Q: What does DFT (r2SCAN) give for Co2BeSi in Fm-3m, No. 225?
A: The calculated Eg is 0.00 eV.

Task: estimate the hybrid DFT (HSE06) result for In4Se5S in I-4m2, No. 119.
Answer: calculated Eg 0.69 eV

Task: estimate the hybrid DFT (HSE06) result for LiTlMgZnS4 in I-4, No. 82.
Answer: calculated Eg 2.68 eV

Q: What does hybrid DFT (HSE06) give for HfSeS in P-3m1?
A: The calculated Eg is 1.08 eV.

Task: estimate the DFT (r2SCAN) result for Cs3C14 in C2/m, No. 12.
Answer: calculated Eg 0.00 eV

Task: estimate the hybrid DFT (HSE06) result for ZrTi3O8 in C222, No. 21.
Answer: calculated Eg 3.78 eV

Task: estimate the hybrid DFT (HSE06) result for TlAgUS3 in Cmcm, No. 63.
Answer: calculated Eg 1.96 eV

Q: What does G0W0 with spin-orbit coupling give for Th3SbN3 in C2/m?
A: The calculated Eg is 1.32 eV.

Task: estimate the DFT (r2SCAN) result for α-Ti2Be17.
Answer: calculated Eg 0.00 eV

Task: estimate the hybrid DFT (HSE06) result for NaGe28MoTe6Se24 in P1, No. 1.
Answer: calculated Eg 0.85 eV

Task: estimate the r²SCANh result for In2(CN2)3 in P312, No. 149.
Answer: calculated Eg 2.44 eV

Task: estimate the DFT (r2SCAN) result for La3GdW6O24 in P1, No. 1.
Answer: calculated Eg 4.25 eV

Task: estimate the r²SCANh result for Cu2MgSiSe3S in Cm.
Answer: calculated Eg 2.18 eV

Q: What does hybrid DFT (HSE06) give for LaAcN2 in Pc, No. 7?
A: The calculated Eg is 1.22 eV.

Q: What does hybrid DFT (HSE06) give for Gd6MoO12 in R-3, No. 148?
A: The calculated Eg is 3.49 eV.

Experiment gives Si3N4 (Fd-3m) a band gap of 5.05 eV (γ, spinel, direct).
Q: What does hybrid DFT (HSE06) give for γ-Si3N4 in Fd-3m?
A: The calculated Eg is 4.76 eV.

Task: estimate the GW (G0W0 from r²SCAN) result for HfAs2O5 in Pbcn (start: r²SCAN).
Answer: calculated Eg 4.92 eV

Task: estimate the hybrid DFT (HSE06) result for Li2CaZrF8 in I-4.
Answer: calculated Eg 8.61 eV

Task: estimate the DFT (r2SCAN) result for Cr3Si4 in I4/mmm, No. 139.
Answer: calculated Eg 0.00 eV

Q: What does hybrid DFT (HSE06) give for CsNaSe2 in P63/mmc, No. 194?
A: The calculated Eg is 1.49 eV.

Task: estimate the hybrid DFT (HSE06) result for NaSbO3·H2O in C2/m.
Answer: calculated Eg 4.80 eV

Q: What does DFT (r2SCAN) give for LiTa4Os5 in C2/m, No. 12?
A: The calculated Eg is 0.00 eV.

Task: estimate the r²SCANh result for CaBe2N2 in I4/mcm, No. 140.
Answer: calculated Eg 2.42 eV

Task: estimate the HSEsol result for Mg8TiCd8Sn15P32 in P-4, No. 81.
Answer: calculated Eg 1.81 eV